First-principles data

| Crystal | Theory | BE of the complex [kJ/mol] | Insertion barrier relative to separated reactants [kJ/mol] | ΔE_rxn [kJ/mol] |
|---|---|---|---|---|
| BCl + H3SiH2Si–Cl insertion reaction | MP2 (Psi4) | 7.62 | 12.53 | -260.29 |